First-principles data

non-crystalline InGaZnO₄, H atom (of a hydroxyl; nearest O at 1.009 and 1.59 Å; its O has Ga at 1.95 Å (which has 5 O), Zn at 2.03 Å (5 O), In at 2.26 Å (5 O)) at an O vacancy holding two H (charge +2; as one H on metal and a hydroxyl; the missing O was bonded to 2 In, 1 Ga and 1 Zn; nearest metals Ga at 2.0 Å, In at 2.2 Å, Zn at 2.5 Å, In at 2.5 Å and Zn at 3.2 Å) by DFT (r2SCAN) (remark: such values missed their lab check, which had only other elements; a learned potential made the glass) → C_Q(²H) 0.171 MHz, η (EFG) 0.02